First-principles data

| Formula | System | Functional | Remark | Result |
|---|---|---|---|---|
| a-InGaZnO (In:Ga:Zn = 2:3:1) | Ga atom (bonded to 5 O; 2.35 Å from the defect) at interstitial H (charge -1; as a hydroxyl; nearest metals Ga at 2.3 Å, In at 2.7 Å, In at 2.8 Å, In at 3.1 Å and Ga at 3.2 Å) | HSE06 on r2SCAN geometries | such values missed their lab check; a learned potential made the glass; it may ionize in a larger cell; metals trap two of the electrons, and in HSE06 such forms are almost never as stable as charge +1 | quadrupole coupling C_Q of ⁷¹Ga 13.3 MHz |
| a-Ga-Zn-O (cation ratio Ga:Zn = 1:2) | Ga atom (bonded to 4 O; 3.70 Å from the defect) at an O vacancy (charge 0; the missing O was bonded to 1 Ga and 3 Zn; nearest metals Zn at 1.7 Å, Zn at 1.8 Å, Zn at 1.9 Å, Ga at 3.0 Å and Zn at 3.2 Å) | LAK on r2SCAN geometries | such values missed their lab check; a learned potential made the glass; includes a lasting rearrangement of the glass | quadrupole coupling C_Q of ⁷¹Ga 12.2 MHz |
| Ga$_{2}$O$_{3}$ (amorphous) | Ga atom (bonded to 4 O; 3.07 Å from the defect) at an O vacancy (charge 0; the missing O was bonded to 3 Ga; nearest metals Ga at 1.7 Å, Ga at 1.7 Å, Ga at 2.1 Å, Ga at 3.1 Å and Ga at 3.2 Å) | HSE06 on r2SCAN geometries | such values missed their lab check; a learned potential made the glass; the sign means little, as η is near 1 | quadrupole coupling C_Q of ⁷¹Ga 21.8 MHz |
| a-In-Ga-O (cation ratio In:Ga = 1:5) | Ga atom (bonded to 5 O; 3.84 Å from the defect) at interstitial H (charge -1; as H on metal; nearest metals Ga at 1.6 Å, Ga at 1.9 Å, Ga at 2.6 Å, Ga at 2.9 Å and Ga at 3.0 Å) | DFT-r2SCAN | such values missed their lab check; a learned potential made the glass; usually not the lowest form at this charge | quadrupole coupling C_Q of ⁷¹Ga 23.6 MHz; field-gradient asymmetry η 0.70 |
| amorphous In-Ga-Zn oxide (In:Ga:Zn = 1:3:6) | Ga atom (neighbours O at 1.79, 1.83, 1.89 and 1.93 Å; nearest metal Zn at 3.16 Å; 2.5 Å from the defect) at interstitial H (charge +1; as a hydroxyl; nearest metals Ga at 2.5 Å, Zn at 2.6 Å, In at 3.0 Å, Zn at 3.0 Å and Zn at 3.1 Å) | HSE06 on r2SCAN geometries | such values missed their lab check; a learned potential made the glass | quadrupole coupling C_Q of ⁷¹Ga 17.5 MHz; field-gradient asymmetry η 0.61 |
| a-In-Ga-O (cation ratio In:Ga = 3:1) | Ga atom (bonded to 4 O; 3.56 Å from the defect) at interstitial H (charge -1; as a hydroxyl; nearest metals In at 2.6 Å, In at 2.6 Å, In at 2.7 Å, In at 2.7 Å and In at 3.1 Å) | HSE06 on r2SCAN geometries | such values missed their lab check; a learned potential made the glass; metals trap two of the electrons, and in HSE06 such forms are almost never as stable as charge +1; includes a lasting rearrangement of the glass | quadrupole coupling C_Q of ⁷¹Ga 22.8 MHz |
| a-InGaZnO (In:Ga:Zn = 1:3:2) | Ga atom (bonded to 4 O at 1.83 to 1.88 Å), defect-free quenched configuration #8 | LAK on r2SCAN geometries | such values missed their lab check; a learned potential made the glass | quadrupole coupling C_Q of ⁷¹Ga 11.3 MHz |
| a-InGaZnO (In:Ga:Zn = 1:1:2) | Ga atom (bonded to 4 O; 3.98 Å from the defect) at interstitial H (charge +1; as a hydroxyl; nearest metals Zn at 2.4 Å, Zn at 2.6 Å, Zn at 2.8 Å, Ga at 2.9 Å and In at 3.0 Å) | DFT-r2SCAN | such values missed their lab check; a learned potential made the glass; includes a lasting rearrangement of the glass | quadrupole coupling C_Q of ⁷¹Ga 11.4 MHz; field-gradient asymmetry η 0.86 |
| a-Ga-Zn-O (cation ratio Ga:Zn = 2:1) | Ga atom (bonded to 4 O; to 5 O without the defect; 3.34 Å from the defect) at interstitial H (charge +1; as a hydroxyl; nearest metals Ga at 2.4 Å, Zn at 2.4 Å, Ga at 2.6 Å, Ga at 3.1 Å and Ga at 3.3 Å) | DFT-r2SCAN | such values missed their lab check; a learned potential made the glass; the sign means little, as η is near 1 | quadrupole coupling C_Q of ⁷¹Ga -6.4 MHz; field-gradient asymmetry η 0.91 |
| a-InGaZnO (In:Ga:Zn = 3:1:1) | Ga atom (bonded to 5 O at 1.87 to 2.08 Å), defect-free quenched configuration #8 | r2SCAN with semicore states | such values missed their lab check; a learned potential made the glass | quadrupole coupling C_Q of ⁷¹Ga 12.5 MHz |
| amorphous Ga-Zn oxide (Ga:Zn = 5:1) | Ga atom (bonded to 4 O; 2.93 Å from the defect) at interstitial H (charge -1; as a hydroxyl; nearest metals Ga at 2.4 Å, Ga at 2.5 Å, Ga at 2.9 Å, Ga at 3.0 Å and Ga at 3.2 Å) | DFT-r2SCAN | such values missed their lab check; a learned potential made the glass; metals trap two of the electrons; includes a lasting rearrangement of the glass | quadrupole coupling C_Q of ⁷¹Ga -22.6 MHz; field-gradient asymmetry η 0.33 |
| a-InGaZnO (In:Ga:Zn = 1:4:1) | Ga atom (bonded to 4 O; 3.33 Å from the defect) at an O vacancy (charge 0; the missing O was bonded to 3 Ga; nearest metals Ga at 1.4 Å, Ga at 1.7 Å, Ga at 2.0 Å, Ga at 3.3 Å and Ga at 3.7 Å) | LAK on r2SCAN geometries | such values missed their lab check; a learned potential made the glass; includes a lasting rearrangement of the glass | quadrupole coupling C_Q of ⁷¹Ga -16.9 MHz |
| a-In-Ga-O (cation ratio In:Ga = 1:2) | Ga atom (bonded to 4 O at 1.85 to 1.90 Å), defect-free quenched configuration #5 | LAK on r2SCAN geometries | such values missed their lab check; a learned potential made the glass | quadrupole coupling C_Q of ⁷¹Ga 16.1 MHz |
| a-In-Ga-O (cation ratio In:Ga = 1:1) | Ga atom (bonded to 5 O; 3.31 Å from the defect) at interstitial H (charge -1; as H on metal; nearest metals Ga at 1.6 Å, In at 2.0 Å, Ga at 2.7 Å, In at 2.7 Å and Ga at 3.3 Å) | DFT-r2SCAN | such values missed their lab check; a learned potential made the glass; usually not the lowest form at this charge | quadrupole coupling C_Q of ⁷¹Ga 11.9 MHz; field-gradient asymmetry η 0.51 |
| amorphous In-Ga-Zn oxide (In:Ga:Zn = 2:1:3) | Ga atom (bonded to 5 O at 1.90 to 2.14 Å), defect-free, quenched sample 7 | LAK on r2SCAN geometries | such values missed their lab check; a learned potential made the glass | quadrupole coupling C_Q of ⁷¹Ga 19.7 MHz |
| a-Ga-Zn-O (cation ratio Ga:Zn = 1:5) | Ga atom (neighbours O at 1.83, 1.83 and 1.85 Å; H at 1.61 Å; nearest metal Zn at 2.89 Å; 1.61 Å from the defect) at an O vacancy holding two H (charge +2; as one H on metal and a hydroxyl; the missing O was bonded to 1 Ga and 3 Zn; nearest metals Ga at 1.8 Å, Zn at 1.9 Å, Zn at 2.5 Å, Ga at 3.2 Å and Zn at 3.2 Å) | LAK on r2SCAN geometries | such values missed their lab check; a learned potential made the glass; the sign means little, as η is near 1 | quadrupole coupling C_Q of ⁷¹Ga 13.5 MHz; field-gradient asymmetry η 0.89 |
| a-InGaZnO (In:Ga:Zn = 4:1:1) | Ga atom (bonded to 4 O; 2.85 Å from the defect) at interstitial H (charge +1; as a hydroxyl; nearest metals In at 2.4 Å, In at 2.6 Å, In at 2.7 Å, Ga at 2.8 Å and Ga at 2.8 Å) | HSE06 on r2SCAN geometries | such values missed their lab check; a learned potential made the glass; includes a lasting rearrangement of the glass | quadrupole coupling C_Q of ⁷¹Ga 17.6 MHz |
| a-Ga-Zn-O (cation ratio Ga:Zn = 1:1) | Ga atom (bonded to 5 O at 1.85 to 2.18 Å), defect-free quenched configuration #5 | r2SCAN with semicore states | such values missed their lab check; a learned potential made the glass | quadrupole coupling C_Q of ⁷¹Ga -19.2 MHz |
| a-In-Ga-O (cation ratio In:Ga = 2:1) | Ga atom (bonded to 4 O; 3.47 Å from the defect) at an O vacancy (charge +2; the missing O was bonded to 4 In; nearest metals In at 1.8 Å, In at 2.3 Å, In at 2.5 Å, In at 2.8 Å and Ga at 3.5 Å) | DFT-r2SCAN | such values missed their lab check; a learned potential made the glass; includes a lasting rearrangement of the glass | quadrupole coupling C_Q of ⁷¹Ga -10.2 MHz; field-gradient asymmetry η 0.83 |
| InGaZnO$_{4}$ (amorphous) | Ga atom (bonded to 5 O; 3.03 Å from the defect) at interstitial H (charge +1; as a hydroxyl; nearest metals Ga at 2.6 Å, In at 2.7 Å, In at 2.7 Å, Ga at 3.0 Å and Zn at 3.4 Å) | HSE06 on r2SCAN geometries | such values missed their lab check; a learned potential made the glass; includes a lasting rearrangement of the glass; the sign means little, as η is near 1 | quadrupole coupling C_Q of ⁷¹Ga 14.5 MHz |
| amorphous In-Ga-Zn oxide (In:Ga:Zn = 3:2:1) | Ga atom (bonded to 4 O at 1.82 to 1.90 Å), defect-free, quenched sample 3 | LAK on r2SCAN geometries | such values missed their lab check; a learned potential made the glass | quadrupole coupling C_Q of ⁷¹Ga -20.7 MHz |
| amorphous In-Ga-Zn oxide (In:Ga:Zn = 10:1:1) | Ga atom (bonded to 5 O; 2.84 Å from the defect) at an O vacancy holding one H (charge +1; as H on metal; the missing O was bonded to 2 Ga and 1 Zn; nearest metals Ga at 1.8 Å, Zn at 1.9 Å, Ga at 2.8 Å, Ga at 3.2 Å and In at 3.5 Å) | LAK on r2SCAN geometries | such values missed their lab check; a learned potential made the glass | quadrupole coupling C_Q of ⁷¹Ga 23.7 MHz |
| amorphous In-Ga-Zn oxide (In:Ga:Zn = 5:1:6) | Ga atom (bonded to 4 O; 3.86 Å from the defect) at interstitial H (charge +1; as a hydroxyl; nearest metals Zn at 2.4 Å, Ga at 2.5 Å, In at 2.7 Å, In at 2.7 Å and In at 3.0 Å) | LAK on r2SCAN geometries | such values missed their lab check; a learned potential made the glass; includes a lasting rearrangement of the glass | quadrupole coupling C_Q of ⁷¹Ga 19.9 MHz |